First-principles data

According to LDA on r2SCAN+rVV10 geometries, a shorted capacitor of wurtzite Al0.67Sc0.33N (0001) between Ti-ended TiN(111) electrodes (8 cation planes thick, ordered alloy with zigzag chains of the rarer cation, rock-salt TiN strained to fit the film, single domain, with Al in place of the metal of the electrode's first plane at its top interface) (remark: not checked against measurements; the electrode is strained by up to 5.6%; an interface reacted) has a ΔΦ$_{Bn}$ (mean of top and bottom interfaces, up minus down polarization) of 0.01 eV and an excess energy of the P↑ state over the P↓ state of -1.32 J/m^2. According to r2SCAN+rVV10 on rev-vdW-DF2 geometries, an ordered monolayer of the phosphonic acid C11H25O3P (R-PO(OH)2 → RPO3H* + ½ H2, R = undecyl) on bare Al(111) substrate (4.15 molecules per nm², 2 per cell) (remark: not checked against measurements; a thicker slab binds a little more weakly) has a monolayer formation energy per molecule from the uncoated substrate and the vapor (negative values favorable) of -3.33 eV. According to HSE, interstitial H near the interface of SiO2 on Si(111) (9.0 Å into the Si from interface 2, bonded to 2 Si at charge +1, bonded to 1 Si at charge -1) (remark: one site in one model; this method missed its lab check) has an isotropic hyperfine coupling constant A$_{iso}$ of the 29Si nucleus with the most spin density, charge state 0 of -112.5 MHz. According to binary-encounter-Bethe (BEB) theory on G0W0 levels//ωB97X-D3(BJ), gaseous ZrF4(PMe3) (name: tetrafluoro(trimethylphosphine)zirconium) (remark: not checked against measurements) has a Maxwellian-averaged ionization rate coefficient at an electron temperature of 2 eV of 2.2e-16 m³/s, a Maxwellian-averaged ionization rate coefficient at an electron temperature of 3 eV of 2.3e-15 m³/s, a Maxwellian-averaged ionization rate coefficient at an electron temperature of 5 eV of 1.9e-14 m³/s and a Maxwellian-averaged ionization rate coefficient at an electron temperature of 10 eV of 1.2e-13 m³/s. According to HSE, C on O's site with added H near the interface of amorphous Al2O3 on amorphous In3GaZn2O8 (2.3 Å into the amorphous In3GaZn2O8 from interface 1) (remark: one site in one model; its depth differs with its charge) has a total spin moment in charge state +2 of 1 μ_B and a maximum Hirshfeld spin moment on a single atom (Zn), charge state +2 of 0.21 μ_B. According to DD-r2SCAN, a vacancy–P defect pair (V$_\text{N}$–P$_\text{Si}$) in β-Si$_{3}$N$_{4}$ in P6$_{3}$/m (on the N site with 3 Si neighbours at a mean 1.74 Å, net spin 1 μB at charge +1 and 0 μB at charge 0) (remark: one charge is never the lowest (negative U); such values missed their lab check) has a vertical emission energy for radiative electron capture at charge state +1 of 3.75 eV, a vertical absorption energy for exciting an electron from the defect at charge 0 to the conduction band of 5.75 eV, a vertical transition energy for radiative hole capture, initial charge state 0 of 1.21 eV and an E$_{abs}$ for hole photoemission to the valence band from q = +1 (vertical) of 3.20 eV. According to HISS, an N vacancy with added O near the interface of Si3N4 on the polar faces of Al0.25Ga0.75N (1.2 Å into the amorphous Si3N4 from interface 1, the metal face, (0001), of Al0.25Ga0.75N against Si3N4) (remark: one site in one model; not checked against measurements) has a passivation reaction energy E$_{r}$ (products minus reactants) using O$_{2}$ molecules as the reference, with the Fermi level halfway between the Al$_{0.25}$Ga$_{0.75}$N band edges of -6.53 eV and a passivation reaction energy (negative if exothermic) from H2O, releasing H2 (Fermi level at mid-gap of Al0.25Ga0.75N) of -3.77 eV. At the r²SCAN level, O-site N with added H close to the a-HfO$_{2}$/a-In$_{2}$O$_{3}$ interface (0.6 Å into the amorphous In2O3 from interface 1) (remark: one site in one model; one charge is only metastable; the glass itself may hold the carrier; the passivant doesn't stay bonded at the defect; includes a wider rearrangement of the stack; an unsure charge correction; its depth differs with its charge; the same calculation in HSE06 missed its lab check) shows a defect level (+6/+5) above E$_{V}$ of a-In$_{2}$O$_{3}$ of 1.61 eV, a defect level (+6/0) above E$_{V}$ of a-In$_{2}$O$_{3}$ of 1.13 eV, a defect level (+5/+4) above E$_{V}$ of a-In$_{2}$O$_{3}$ of 1.26 eV and a defect level (+4/+3) above E$_{V}$ of a-In$_{2}$O$_{3}$ of 1.13 eV.